Computed values

LDA predicts that cubic Be3RuTi4 (space group No. 229) (remark: doubtful: it includes the strain energy of another functional's geometry) has a ΔE_mix vs. Pm-3m BeTi and Pm-3m RuTi of 46.37 meV per atom.